First-principles data

Formula & Space group & System & Functional & Result \\
\hline
Pt3PdSi4 & Pm & Ga substituting for Si (site 3 of 4), 1 in 16 & optB88-vdW & density of states within about 0.4 eV of the Fermi level 0.245 states/eV per atom \\
2H-tantalum disulfide & P6$_{3}$/mmc, No. 194 & freestanding sheet, 5-layer-thick film & PBE+D3(BJ) & mean distance to the nearest neighbour 2.467 Å; height between the outermost atoms 26.60 Å; mean spacing of the layers 5.865 Å \\
ScGaO$_{3}$ & R$\bar{3}$, No. 148 & - & PBEsol & volume 11 Å³ per atom \\
2H-cadmium iodide & P$\bar{3}$m1, No. 164 & freestanding sheet, 4-layer-thick film & PBEsol+D3(BJ) & cleavage energy 0.4 J/m² \\
Sn$_{2}$Ge$_{2}$Te$_{3}$Se & Pm, No. 6 & - & rev-vdW-DF2 & volume 29 Å³ per atom \\
In5PAs3Sb & R3m & - & PBEsol & lowest optical phonon at the zone centre (negative if imaginary) 26.06 cm⁻¹ \\
FeNiB & Ima2, No. 46 & (010) slab, 7.5 Å thick & PBEsol & magnetic moment 0.8 μB per atom \\
ZnPTe$_{3}$ & C2/m, No. 12 & freestanding sheet, layer number N = 1 & GLLB-SC & theoretical smallest direct gap 1.190 eV \\